Calculated properties

Crystal; Space group; Case; Theory; Remark; Result
Ag2CdSiTe3S; Cm; -; r2SCAN with independent particles and HSE06's gap, where absorption reaches 1 per μm; by direct transitions alone, 0.29 eV above the indirect gap; optical absorption edge taken at α = 1 μm⁻¹ 1.59 eV
Ba₂Mg(BO₃)₂; R3̄m, #166; -; BSE on r2SCAN; -; boron K-edge XANES linear dichroic signal 24.30 Mb
CdIn₃AsTe₄; P1, #1; -; r2SCAN meta-GGA; -; r2SCAN high-frequency relative permittivity 9.09
15R-zinc sulfide; -; -; AMSET without the carriers' screening of phonons (r2SCAN's bands fitted to HSE06's, with spin-orbit coupling); -; "μp at 600 K from AMSET 8 cm²/Vs; peak thermoelectric power factor (PF) for holes calculated with AMSET at 600 K 10.4 μW/(cm K²); AMSET-predicted Seebeck coefficient α at nh = 10¹⁹ cm⁻³ and T = 600 K 447 μV/K; ZT_max (p-type, T = 600 K, κph assumed) 0.40; μh (AMSET, 600 K, second-best axis) 9 cm²/Vs; Fröhlich scattering rate for holes in the pristine material at 600 K 185.4 per ps"
Er2Be2GeO7; P-421m; -; r2SCANh; -; "density 7.03 g/cm³; ΔE vs. competing phases -8 meV/atom"
ordered ZnTe₀.₅S₀.₅; Cm, #8; -; HSEsol; -; "optical permittivity ε_opt 6.48; frequency of the lowest Γ-point optical mode 49 cm^-1; top of the phonon spectrum at Γ with the LO–TO correction applied 332 cm^-1"
Li₂MgSnS₄; I4̄, #82; temperature: 300, mass of: Li, mass: 112.4; Boltzmann equation in r2SCAN, with Li's mass set to 112.4; -; "wave-like tunneling fraction of the lattice thermal conductivity at room temperature from the Boltzmann transport equation in r2SCAN with the mass of one element altered 2.16 %; r2SCAN BTE 4ph share of heat-carrying phonon scattering at room temperature with mass substitution on one element 10.6 %; κ-weighted median phonon MFP at room temperature with mass substitution on one element (Boltzmann transport, r2SCAN meta-GGA) 107.5 nm; lattice thermal conductivity along the a axis at room temperature from the Boltzmann transport equation in r2SCAN with the atomic mass of one element changed 4.01 W m-1 K-1; κl,b (300 K, BTE, r2SCAN, mass substitution on one element) 4.01 W m-1 K-1; κph ∥ c (300 K, phonon BTE, DFT-r2SCAN, modified mass for one element) 4.66 W m-1 K-1"
Sr2Pd2Ge; Fdd2; (111) surface; r2SCAN meta-GGA; -; surface formation energy 0.8 J m⁻²